Simulation summary

* Ca2In2LaMg2 (space group R-3m, #166): r²SCAN nearest neighbours (Mg–In) 2.92 Å, nearest neighbours (Ca–In) 3.35 Å, nearest neighbours (La–Mg) 3.48 Å
* CuPt3Y4 (space group Pm, #6): r²SCAN nearest neighbours (Pt–Cu) 2.71 Å, nearest neighbours (Y–Pt) 2.85 Å, nearest neighbours (Y–Cu) 2.93 Å
* As6La2Sr3U (space group C2/m, #12): r²SCAN+rVV10 nearest neighbours (U–As) 2.79 Å, nearest neighbours (La–As) 3.05 Å, nearest neighbours (Sr–As) 3.11 Å
* Ag3Pt2Zn4 (space group C2/m, #12): r²SCAN nearest neighbours (Pt–Zn) 2.67 Å, nearest neighbours (Ag–Zn) 2.68 Å
* TiTa5C4 (space group C2/m): r²SCAN nearest neighbours (Ta–C) 2.15 Å, nearest neighbours (Ti–C) 2.18 Å
* C24H16N2 (space group Cm, #8): r²SCAN+rVV10 nearest neighbours (C–H) 1.08 Å, nearest neighbours (C–N) 1.33 Å, nearest neighbours (C–C) 1.37 Å
* Sc3AgGa2 (space group P4/mmm): r²SCAN nearest neighbours (Sc–Ga) 2.88 Å, nearest neighbours (Sc–Ag) 2.95 Å
* O8PbTiV2 (space group Cc, #9): r²SCAN nearest neighbours (V–O) 1.65 Å, nearest neighbours (Ti–O) 1.89 Å, nearest neighbours (Pb–O) 2.48 Å
* Cl6MgSnSr (space group P4_2nm, #102): r²SCAN+rVV10 nearest neighbours (Mg–Cl) 2.51 Å, nearest neighbours (Sn–Cl) 2.82 Å, nearest neighbours (Sr–Cl) 2.85 Å
* CuPbSScSe2 (space group Cmcm, #63): r²SCAN nearest neighbours (Cu–S) 2.32 Å, nearest neighbours (Cu–Se) 2.43 Å, nearest neighbours (Sc–S) 2.62 Å, nearest neighbours (Pb–S) 3.03 Å
* CuLa3Rh (space group P2_1/c, #14): r²SCAN nearest neighbours (Cu–Cu) 2.75 Å, nearest neighbours (La–Rh) 2.78 Å, nearest neighbours (La–Cu) 2.92 Å
* CaLaSn2 (space group Amm2): r²SCAN nearest neighbours (Sn–Sn) 2.98 Å, nearest neighbours (La–Sn) 3.28 Å, nearest neighbours (Ca–Sn) 3.31 Å
* Cs3Li2UBr9 (space group P-3m1): r²SCAN+U nearest neighbours (Li–Br) 2.48 Å, nearest neighbours (U–Br) 2.78 Å, nearest neighbours (Cs–Br) 3.76 Å
* CrEuF5 (space group P2_1/c, #14): r²SCAN+U nearest neighbours (Cr–F) 1.90 Å, nearest neighbours (Eu–F) 2.31 Å
* In5Sn7 (space group Pmm2, #25): r²SCAN nearest neighbours (Sn–Sn) 3.25 Å, nearest neighbours (In–Sn) 3.28 Å
* Ir2SiV (space group P4/mmm, #123): r²SCAN nearest neighbours (Ir–Si) 2.48 Å, nearest neighbours (Ir–V) 2.77 Å